First-principles data

| Formula | Method | Remark | Single-path rate of place exchange between adatom and surface atom at 25 °C [s⁻¹] | Single-path rate of place exchange between adatom and surface atom at 100 °C [s⁻¹] | Single-path rate of place exchange between adatom and surface atom at 250 °C [s⁻¹] | Single-path rate of place exchange between adatom and surface atom at 400 °C [s⁻¹] |
|---|---|---|---|---|---|---|
| lone Cu adatom on an Sn-doped Cu(100) surface (1/4 of top-layer sites substituted) | transition-state theory on RPBE with r²SCAN+rVV10's prefactor | not checked against measurements; the adatom is partly embedded, or the surface buckles under it; the added element's arrangement is assumed; the prefactor is assumed, and may be tenfold off | 4e+07 | 4.4e+08 | 6.8e+09 | 3.1e+10 |
| single Co atom adsorbed on Au(100) | transition-state theory on r²SCAN+rVV10 | this method missed its lab check on barriers; the prefactor is assumed, and may be tenfold off | 2.5e+08 | 1.8e+09 | 1.7e+10 | 6e+10 |